compound & space group & case & method & remark & result \\
\hline
otherwise H-covered Si(110) & - & band of the Si-H stretch of SiH bonded to three Si (4 modes per cell) at the reacting site after the step SiHCl3(g) → SiCl3* + H* (at two bonded surface atoms (bare Si and bare Si)), 1.3 nm² cell & r²SCAN+rVV10 & the product may have lower forms & ω$_{harm}$ (intensity-weighted mean) 2173 cm^-1; band position with Morse anharmonic correction 2094 cm^-1; ω$_{harm}$ (D in place of H) 1562 cm^-1 \\
monoclinic ordered Hf$_{0.5}$Zr$_{0.5}$O$_2$ & #7 & H$_{\mathrm{i}}$–Y$_{\mathrm{Zr}}$ complex, polar orthorhombic phase, Hf and Zr in alternate (001) planes, charge 0, C1 symmetry, local vibrational mode: the highest of 3, mainly a stretch of O-H & HSE06 at r²SCAN's lattice & - & vibrational frequency in the harmonic approximation 3652 cm^-1 \\
hydroxylated ($\bar{1}$11) face of monoclinic-phase HfO$_2$ with singly coordinated OH at 2.3 nm⁻² and bridging OH at 2.3 nm⁻² & - & gain peak (mostly the antisymmetric deformation of CH3 bonded to Si; the higher in wavenumber of 2 such) in the infrared difference spectrum (after less before, reacting groups only, field normal to the surface, 20 cm-1 line width) of the step O-H* + SiMe3Cl → O-SiMe3* + HCl, 1.3 nm² cell & r²SCAN+rVV10 & such values missed their lab check in r2SCAN+rVV10; the product may have lower forms & vibrational frequency in the harmonic approximation 1483 cm^-1 \\
SiO$_2$(101) (α-cristobalite, 4.9 single silanols/nm²) & - & band of the antisymmetric deformation of SiH3 bonded to O (2 modes per cell) at the reacting site after the step O-H* + SiH3(NiPr2) → O-SiH3* + HNiPr2, 1.6 nm² cell & r²SCAN+rVV10 & such values missed their lab check in r2SCAN+rVV10; the product may have lower forms & ω$_{harm}$ (intensity-weighted mean) 964 cm^-1; ω$_{harm}$ (D in place of H) 695 cm^-1 \\